{"compound": "reaction TaH3Cp2* + H* → TaH2Cp2* + H2* on Si-terminated TaSi2(10-12)", "method": "harmonic transition-state theory on RPBE//rev-vdW-DF2", "200 °C forward rate constant per site at unit coverages, log10(k/s⁻¹)": 3.1, "300 °C forward rate constant per site at unit coverages, log10(k/s⁻¹)": 4.8, "400 °C forward rate constant per site at unit coverages, log10(k/s⁻¹)": 6.0, "log₁₀(k_−1/s⁻¹), reverse step, per site with θ = 1 for each reacting adsorbate, T = 300 °C": -1.6}
{"compound": "reaction Ir(EtCp)(chd)* → Ir(cyclo[C(CHCH3)CHCHCHCH])(chd)* + H* on Ir(111) precovered with 5.0 O per nm²", "system": "1.61 nm² cell, chd: 1,3-cyclohexadiene", "method": "harmonic transition-state theory on RPBE//rev-vdW-DF2", "remark": "an adsorbed state may be short-lived; may be too fast, as any rise to the separated fragments isn't counted; the reactant is unbound in this method, so this means little", "log10 k_fwd (s⁻¹) at 200 °C": 1.7, "log10 k_fwd (s⁻¹) at 300 °C": 3.6, "log10 k_fwd (s⁻¹) at 400 °C": 5.0}
{"compound": "cyclo[CCHCHCHCH]* -> CHCHCHCHC* on Al/Rh-terminated RhAl(110)", "method": "harmonic transition-state theory on r2SCAN+rVV10//rev-vdW-DF2", "remark": "the same calculation in rev-vdW-DF2 missed its lab check on barriers; the saddle has no imaginary mode on a rigid slab", "log10 k_fwd (s⁻¹) at 200 °C": 1.9, "log10 k_fwd (s⁻¹) at 300 °C": 3.8, "log10 k_fwd (s⁻¹) at 400 °C": 5.2, "log10(k_−1/s⁻¹), reverse step, T = 300 °C": 7.1}
{"compound": "the reaction CH2C(OH)CHCO* → CH2C(O)CHCO* + H* on Rh(111)", "method": "harmonic transition-state theory on optB88-vdW//rev-vdW-DF2", "remark": "the same calculation in rev-vdW-DF2 missed its lab check on barriers", "log10 k_fwd (s⁻¹) at 200 °C": 8.0, "log10 k_fwd (s⁻¹) at 300 °C": 8.8, "log10 k_fwd (s⁻¹) at 400 °C": 9.4, "log₁₀(k_−1/s⁻¹), reverse step, per site with θ = 1 for each reacting adsorbate, T = 300 °C": 6.2, "log10 of the reactive uptake coefficient per gas-surface collision at T = 300 °C": 0.0}
{"compound": "reaction Co(CH3CH(CH2)CH3)Cl* → Co(CH3C(CH2)CH3)Cl* + H* on Al/Co-terminated CoAl(110)", "method": "harmonic transition-state theory on RPBE//rev-vdW-DF2", "remark": "the program warned about an electronic state; the barrier may be too low, as DFT didn't follow the whole path; the saddle is mainly another motion than the bond's breaking", "log10 k_fwd (s⁻¹) at 200 °C": 10.9, "log10 k_fwd (s⁻¹) at 300 °C": 11.3, "log10 k_fwd (s⁻¹) at 400 °C": 11.6}
{"compound": "elementary step CCC(C)O* + * → CCCC* + O* on Ru(10-11)", "method": "harmonic transition-state theory on r2SCAN+rVV10//rev-vdW-DF2", "remark": "the same calculation in rev-vdW-DF2 missed its lab check on barriers", "log10 k_fwd (s⁻¹) at 200 °C": -0.4, "log10 k_fwd (s⁻¹) at 300 °C": 1.7, "log10 k_fwd (s⁻¹) at 400 °C": 3.3, "log₁₀(k_−1/s⁻¹), reverse step, per site with θ = 1 for each reacting adsorbate, T = 300 °C": -3.6}
{"compound": "reaction Co(EtCp)* → Co(cyclo[C(CHCH3)CHCHCHCH])* + H* on Co(0001)", "method": "harmonic transition-state theory on r2SCAN+rVV10//rev-vdW-DF2", "remark": "the same calculation in rev-vdW-DF2 missed its lab check on barriers; the barrier may be too low, as DFT didn't follow the whole path", "log10 k_fwd (s⁻¹) at 200 °C": 4.0, "log10 k_fwd (s⁻¹) at 300 °C": 5.5, "log10 k_fwd (s⁻¹) at 400 °C": 6.5, "log₁₀(k_−1/s⁻¹), reverse step, per site with θ = 1 for each reacting adsorbate, T = 300 °C": 5.1}
{"compound": "reaction Ir(Cp)* → Ir(cyclo[CCHCHCHCH])* + H* on Al/Ir-terminated IrAl(110)", "method": "harmonic transition-state theory on rev-vdW-DF2", "remark": "this method missed its lab check on barriers", "log10 k_fwd (s⁻¹) at 200 °C": 1.3, "log10 k_fwd (s⁻¹) at 300 °C": 3.1, "log10 k_fwd (s⁻¹) at 400 °C": 4.4, "log₁₀(k_−1/s⁻¹), reverse step, per site with θ = 1 for each reacting adsorbate, T = 300 °C": 4.6}
{"compound": "MoI(ads) → Mo(ads) + I(ads) on Si-covered Mo(110) (14.3 Si atoms/nm²)", "system": "slab area 1.12 × 10⁻¹⁴ cm² per cell", "method": "harmonic transition-state theory on rev-vdW-DF2", "remark": "this method missed its lab check on clean surfaces' barriers; the surface itself rearranges; an adsorbed state may be short-lived; the layer rearranges into a higher form than its reference, and a lower one may exist", "log10 k_fwd (s⁻¹) at 200 °C": 9.5, "log10 k_fwd (s⁻¹) at 300 °C": 10.2, "log10 k_fwd (s⁻¹) at 400 °C": 10.7}
{"compound": "reaction AlH3(N(CH3)3)* → AlH3* + N(CH3)3* on Al/Ni-terminated NiAl(110) precovered with 3.2 CH2CHCH2 per nm²", "system": "slab area 0.94 × 10⁻¹⁴ cm² per cell", "method": "harmonic transition-state theory on r2SCAN+rVV10//rev-vdW-DF2", "remark": "the same calculation in rev-vdW-DF2 missed its lab check on clean surfaces' barriers; only an estimate, as no saddle converged; may be too fast, as any rise to the separated fragments isn't counted", "log10 k_fwd (s⁻¹) at 200 °C": 7.8, "log10 k_fwd (s⁻¹) at 300 °C": 8.9, "log10 k_fwd (s⁻¹) at 400 °C": 9.6, "log10 γ (reaction probability per gas-phase collision with the surface, no blocking by the layer, 300 °C)": 0.0}
{"compound": "elementary step SiClOC(CH₃)(CHC(CH₃)(O))* → SiOC(CH₃)(CHC(CH₃)(O))* + Cl* over the Co/Si-terminated CoSi(100) slab", "method": "harmonic transition-state theory on optB88-vdW//rev-vdW-DF2", "remark": "the same calculation in rev-vdW-DF2 missed its lab check on barriers; a lower path, on which other bonds change too, may exist", "log10 k_fwd (s⁻¹) at 200 °C": 6.6, "log10 k_fwd (s⁻¹) at 300 °C": 7.7, "log10 k_fwd (s⁻¹) at 400 °C": 8.5, "log₁₀(k_−1/s⁻¹), reverse step, per site with θ = 1 for each reacting adsorbate, T = 300 °C": 9.6}
{"compound": "reaction acac* → CH3C(O)CHC(CH2)O* + H* on Ni/Si-terminated NiSi(010) (axes b < a < c)", "system": "acac: acetylacetonate", "method": "harmonic transition-state theory on r2SCAN+rVV10//rev-vdW-DF2", "remark": "the same calculation in rev-vdW-DF2 missed its lab check on barriers", "log10 k_fwd (s⁻¹) at 200 °C": 1.7, "log10 k_fwd (s⁻¹) at 300 °C": 3.6, "log10 k_fwd (s⁻¹) at 400 °C": 5.0, "log₁₀(k_−1/s⁻¹), reverse step, per site with θ = 1 for each reacting adsorbate, T = 300 °C": 1.9}
{"compound": "dissociation of adsorbed Hf(NH₂) into Hf* and NH₂* on Hf/N-terminated HfN(100)", "method": "harmonic transition-state theory on rev-vdW-DF2", "remark": "this method missed its lab check on barriers; the program warned about an electronic state", "log10 k_fwd (s⁻¹) at 200 °C": 0.0, "log10 k_fwd (s⁻¹) at 300 °C": 2.2, "log10 k_fwd (s⁻¹) at 400 °C": 3.8, "log₁₀(k_−1/s⁻¹), reverse step, per site with θ = 1 for each reacting adsorbate, T = 300 °C": 11.5}
{"compound": "surface reaction Al(N(CH₃)₂)2Cl(ads) → Al(N(CH₃)₂)2(ads) + Cl(ads) on Al₃Sc(111) with mixed Al/Sc termination", "method": "harmonic transition-state theory on optB88-vdW//rev-vdW-DF2", "remark": "the same calculation in rev-vdW-DF2 missed its lab check on barriers", "log10 k_fwd (s⁻¹) at 200 °C": 9.1, "log10 k_fwd (s⁻¹) at 300 °C": 10.0, "log10 k_fwd (s⁻¹) at 400 °C": 10.6, "log₁₀(k_−1/s⁻¹), reverse step, per site with θ = 1 for each reacting adsorbate, T = 300 °C": 8.9, "log10 of the reactive uptake coefficient per gas-surface collision at T = 300 °C": 0.0}
{"compound": "surface reaction NH₂_ads + O_ads → NH_ads + OH_ads on Al-terminated θ-CuAl₂(001)", "method": "harmonic transition-state theory on optB88-vdW//rev-vdW-DF2", "remark": "the same calculation in rev-vdW-DF2 missed its lab check on barriers; the saddle has no imaginary mode on a rigid slab", "200 °C forward rate constant per site at unit coverages, log10(k/s⁻¹)": -0.1, "300 °C forward rate constant per site at unit coverages, log10(k/s⁻¹)": 2.2, "400 °C forward rate constant per site at unit coverages, log10(k/s⁻¹)": 3.8, "log₁₀(k_−1/s⁻¹), reverse step, per site with θ = 1 for each reacting adsorbate, T = 300 °C": 6.6}
{"compound": "RuCl₂(CO)₃ + AlH₃ → RuCl(CO)₃ + AlH₃Cl reaction with all species adsorbed on Al-terminated RuAl(100)", "method": "harmonic transition-state theory on optB88-vdW//rev-vdW-DF2", "remark": "the same calculation in rev-vdW-DF2 missed its lab check on barriers; no saddle, as the path falls straight to the products", "200 °C forward rate constant per site at unit coverages, log10(k/s⁻¹)": 9.8, "300 °C forward rate constant per site at unit coverages, log10(k/s⁻¹)": 10.2, "400 °C forward rate constant per site at unit coverages, log10(k/s⁻¹)": 10.6, "log₁₀(k_−1/s⁻¹), reverse step, per site with θ = 1 for each reacting adsorbate, T = 300 °C": 2.8}
{"compound": "dissociation of adsorbed W(CO)₄ into adsorbed W(CO)₃ and CO on the Si-terminated (112) surface of tetragonal WSi₂", "method": "harmonic transition-state theory on rev-vdW-DF2", "remark": "this method missed its lab check on barriers; no saddle, as the path falls straight to the products", "log10 k_fwd (s⁻¹) at 200 °C": 10.1, "log10 k_fwd (s⁻¹) at 300 °C": 10.6, "log10 k_fwd (s⁻¹) at 400 °C": 11.1, "log₁₀(k_−1/s⁻¹), reverse step, per site with θ = 1 for each reacting adsorbate, T = 300 °C": 7.8}
{"compound": "adsorbed MoCl₂ + adsorbed H → adsorbed MoCl + adsorbed HCl on Si-terminated Mo₃Si(110)", "method": "harmonic transition-state theory on RPBE//rev-vdW-DF2", "200 °C forward rate constant per site at unit coverages, log10(k/s⁻¹)": 6.2, "300 °C forward rate constant per site at unit coverages, log10(k/s⁻¹)": 7.6, "400 °C forward rate constant per site at unit coverages, log10(k/s⁻¹)": 8.6, "log₁₀(k_−1/s⁻¹), reverse step, per site with θ = 1 for each reacting adsorbate, T = 300 °C": 11.6}
{"compound": "reaction cyclo[CH2CH2CHCHCH]* → CpH* + H* on Si-terminated TiSi(210) (axes b < c < a)", "method": "harmonic transition-state theory on optB88-vdW//rev-vdW-DF2", "remark": "the same calculation in rev-vdW-DF2 missed its lab check on barriers", "log10 k_fwd (s⁻¹) at 200 °C": 6.2, "log10 k_fwd (s⁻¹) at 300 °C": 7.4, "log10 k_fwd (s⁻¹) at 400 °C": 8.1, "log₁₀(k_−1/s⁻¹), reverse step, per site with θ = 1 for each reacting adsorbate, T = 300 °C": 8.7}
{"compound": "dissociation of Mo(NH₃)(CO)₃* into Mo(CO)₃* and NH₃* on Mo/N-terminated β-Mo₂N(001)", "method": "harmonic transition-state theory on rev-vdW-DF2", "remark": "this method missed its lab check on barriers", "log10 k_fwd (s⁻¹) at 200 °C": 4.8, "log10 k_fwd (s⁻¹) at 300 °C": 6.5, "log10 k_fwd (s⁻¹) at 400 °C": 7.6}
{"compound": "elementary step CH₂COH* + * → CHCOH* + H* on Ni(111)", "method": "harmonic transition-state theory on r2SCAN+rVV10//rev-vdW-DF2", "remark": "the same calculation in rev-vdW-DF2 missed its lab check on barriers; the saddle is mainly another motion than the bond's breaking", "log10 k_fwd (s⁻¹) at 200 °C": 10.7, "log10 k_fwd (s⁻¹) at 300 °C": 11.0, "log10 k_fwd (s⁻¹) at 400 °C": 11.3, "log₁₀(k_−1/s⁻¹), reverse step, per site with θ = 1 for each reacting adsorbate, T = 300 °C": 5.0}
{"compound": "the reaction CHCCC* → CHC* + C2* on Al-terminated Al3Ta(110)", "method": "harmonic transition-state theory on rev-vdW-DF2", "remark": "this method missed its lab check on barriers", "log10 k_fwd (s⁻¹) at 200 °C": -3.7, "log10 k_fwd (s⁻¹) at 300 °C": -0.7, "log10 k_fwd (s⁻¹) at 400 °C": 1.3, "log₁₀(k_−1/s⁻¹), reverse step, per site with θ = 1 for each reacting adsorbate, T = 300 °C": 2.9}
{"compound": "formation of N(CH₃)₂* and SiH₂* from SiH₂N(CH₃)₂* on (021)-oriented C49-TiSi₂ with silicon termination (axis convention a < c < b)", "method": "harmonic transition-state theory on optB88-vdW//rev-vdW-DF2", "remark": "the same calculation in rev-vdW-DF2 missed its lab check on barriers; no saddle was found on the path", "log10 k_fwd (s⁻¹) at 200 °C": 12.5, "log10 k_fwd (s⁻¹) at 300 °C": 13.0, "log10 k_fwd (s⁻¹) at 400 °C": 13.1, "log₁₀(k_−1/s⁻¹), reverse step, per site with θ = 1 for each reacting adsorbate, T = 300 °C": 9.7}
{"compound": "NH_ads + O_ads → OH_ads + N_ads on nickel-terminated δ-Ni₂Si(100) (lattice constants b < a < c)", "method": "harmonic transition-state theory on RPBE//rev-vdW-DF2", "200 °C forward rate constant per site at unit coverages, log10(k/s⁻¹)": 4.7, "300 °C forward rate constant per site at unit coverages, log10(k/s⁻¹)": 6.1, "400 °C forward rate constant per site at unit coverages, log10(k/s⁻¹)": 7.1, "log₁₀(k_−1/s⁻¹), reverse step, per site with θ = 1 for each reacting adsorbate, T = 300 °C": 10.4}